First-principles data

Calculations on NiIr₂Se₅ (Cmcm) with HSE06 yield a largest magnitude of the magnetisation integrated over one Ni-centred atomic sphere of 0.93 μB and a largest magnitude of the magnetisation integrated over one Ir-centred atomic sphere of 0.10 μB.
With r²SCAN, we obtain for MgHgSi₂As₄ (I4̄) a splitting of the top two valence bands of 0.09 eV.
Calculations on PaCoGeH (P6̄m2) with r²SCAN yield a ⟨ε_2^inter⟩ (800–2500 nm) of 21.
Calculations on SmPoCl (P4/nmm) with r²SCAN+rVV10 shifted to the HSE06 gap yield a static index of refraction (electronic only) of 3.11, an ion-clamped dielectric constant of 9.66, a refractive index at 589 nm of 3.68, a long-wavelength Δn of 0.290, an optical birefringence at 589 nm of 0.569 and a photon energy hν at the 1 per micron onset of direct absorption of 1.06 eV.
Calculations on BaCu(CO3)2 (P-1) with r²SCAN yield a density of states effective mass for electrons of 16 m_e, a conduction band effective density of states N_c at 300 K of 1.6e+21 per cm³, an energy distance to the next-lowest conduction band with the same spin orientation of 3.02 eV, a hole effective mass m_h* of 3.6 m_e, a hole DOS effective mass of 4.3 m_e and an effective valence band density of states (300 K) of 2.3e+20 per cm³.
Calculations on C₁₄H₁₁NO (P2₁) with r²SCAN+rVV10 shifted to the HSE06 gap yield a static index of refraction (electronic only) of 1.83, an ion-clamped dielectric constant of 3.34, a refractive index at 589 nm of 1.90, a long-wavelength Δn of 0.281, an optical birefringence at 589 nm of 0.359 and a V-number of 14.
With r²SCAN+U, we obtain for MnSnO(PO₄) (P1̄) a mean Bader effective charge Q_B of Mn of 1.60 e, a mean Bader effective charge Q_B of Sn of 2.00 e, a mean Bader effective charge Q_B of P of 3.87 e and a mean Bader effective charge Q_B of O of -1.49 e.
With r²SCAN, we obtain for CaAu₂Zn₁₀ (Fmmm) a D(E_F) of 0.33 per eV per atom.
With r²SCAN shifted to the HSE06 gap, we obtain for LaCu₇O₁₂ (Im3̄) a 589 nm absorption coefficient due to k-conserving transitions of 80 per μm and an ideal PCE at 0.5 μm absorber thickness (direct transitions only) of 21.5 %.
With HSE06, we obtain for Sr₄HfTi₃O₁₂ (Cmmm) a calculated energy band gap of 3.4 eV.
With r²SCAN, we obtain for Hf₂PdGa₂ (P4/mbm) a lightness (L*) of 75, a redness (a*) of -1, a CIELAB b* of 0.00 and a CIELAB chroma C* of 1.
With r²SCAN, we obtain for EuY₂UN₄ (P2₁/m) an atomic volume of 15 Å^3/atom.
With r²SCAN, we obtain for Mg2Pt9Cu (P4/mmm) an unscreened Drude plasma frequency ħω_p of 5.67 eV, a minimum unscreened plasma energy over polarizations of 5.33 eV, a lowest bulk plasmon energy of 21.13 eV, a plasmonic quality factor −ε_1/ε_2 at 633 nm of 0.73, a solar absorptance at zero transmittance of 27 % and a light transmittance τ_v of a 10 nm layer of 21 %.
Calculations on Zr₂TiIr₂ (Immm) with r²SCAN yield a Zr 4d contribution to N(E_F) in states per eV per Zr atom of 0.94, a Ti 3d contribution to N(E_F) in states per eV per Ti atom of 1.32 and an Ir 5d contribution to N(E_F) in states per eV per Ir atom of 0.35.
With r²SCAN shifted to the HSE06 gap, we obtain for Na₃Cd₂OsO₆ (C2/m) a calculated optical absorption onset relative to E_g of 0.08 eV, a photon energy hν at the 10 per micron onset of direct absorption of 2.83 eV, a 589 nm absorption coefficient due to k-conserving transitions of 0.00 per μm and an ideal PCE at 0.5 μm absorber thickness (direct transitions only) of 10.3 %.
With HSE06, we obtain for Sr2Ir3O9 (I23) a calculated energy band gap of 0.0 eV.
With r²SCAN, we obtain for La₆AlGe₂ (Immm) a slope of ln(magnetic moment) vs. ln(volume) of 1.48 and a bulk modulus B of 41.3 GPa.
With r²SCAN, we obtain for La₃Al₄Si₆ (P3̄m1) a nearest-neighbour Si–Si distance of 2.42 Å, a closest Al–Si contact distance of 2.51 Å and a closest La–Si contact distance of 3.10 Å.
Calculations on Mg₂Zn₂Ga₇ (C2/m) with r²SCAN yield an interband imaginary permittivity ε″ at 3 eV of 11 and an interband imaginary permittivity ε″ at 5 eV of 2.3.
Calculations on ordered Mg₀.₈Cd₀.₂S (P3m1) with r²SCAN yield a band gap pressure coefficient of 39.0 meV/GPa, a calculated ∂E_g/∂(ln V) of -2.33 eV, a calculated slope of the minimum direct gap vs. ln(V/V_0) of -2.33 eV and a bulk modulus B of 59.7 GPa.
With r²SCAN, we obtain for Rb₂ZnF₆ (Fm3̄m) a closest Zn–F contact distance of 1.87 Å and a closest Rb–F contact distance of 3.01 Å.
With r²SCAN, we obtain for Ba₂Pd₂In₃ (C2/m) a stiffness matrix element C11 of 67.3 GPa, a stiffness matrix element C12 of 39.3 GPa, a stiffness matrix element C13 of 27.6 GPa, a stiffness matrix element C22 of 80.1 GPa, a stiffness matrix element C23 of 49.7 GPa and a stiffness matrix element C33 of 78.8 GPa.
Calculations on SrCu2Si (R-3m) with r²SCAN yield a light transmittance τ_v of a 10 nm layer of 42 %, a spectral width of the hyperbolic regime of 0.00 eV and a ⟨ε_2^inter⟩ (800–2500 nm) of 14.
Calculations on BiSc₂RuO₈ (Cmmm) with r²SCAN yield a stiffness matrix element C11 of 379 GPa, a stiffness matrix element C12 of 24.1 GPa, a stiffness matrix element C13 of 124 GPa, a stiffness matrix element C22 of 329 GPa, a stiffness matrix element C23 of 122 GPa and a stiffness matrix element C33 of 380 GPa.
Calculations on Y₃BC₃ (Cmcm) with r²SCAN yield an average Bader volume per Y atom of 14.3 Å^3, an average Bader volume per B atom of 4.9 Å^3 and an average Bader volume per C atom of 19.4 Å^3.
Calculations on Cr2CoRh (I4/mmm) with r²SCAN yield a net spin moment of 0.0 Bohr magnetons per atom.
With r²SCAN, we obtain for Y₄UAs₅ (I4/m) a D(E_F) of 0.28 per eV per atom.
Calculations on C₃₀H₃₄ (P1̄) with r²SCAN+rVV10 yield a stiffness matrix element C11 of 11.8 GPa, a stiffness matrix element C12 of 5.0 GPa, a stiffness matrix element C13 of 9.1 GPa, a stiffness matrix element C22 of 16.9 GPa, a stiffness matrix element C23 of 8.5 GPa and a stiffness matrix element C33 of 19.1 GPa.
Calculations on ordered KI₀.₇₅Cl₀.₂₅ (Cmmm) with r²SCAN+rVV10 yield an atomic volume of 40 Å^3/atom.
Calculations on BaCuAl6 (P4/mmm) with r²SCAN yield a Ba 5d contribution to N(E_F) in states per eV per Ba atom of 0.34, a Cu 3d contribution to N(E_F) in states per eV per Cu atom of 0.091 and an Al 3p contribution to N(E_F) in states per eV per Al atom of 0.23.
Calculations on Cs₄NaCuO₂Se (P4/mmm) with r²SCAN+rVV10 yield a closest Cu–O contact distance of 1.79 Å, a closest Na–O contact distance of 2.19 Å, a closest Cs–O contact distance of 3.01 Å and a closest Cs–Se contact distance of 3.63 Å.
Calculations on HgIn2IBr (C2/m) with r²SCAN+rVV10 yield an atomic volume of 35 Å^3/atom.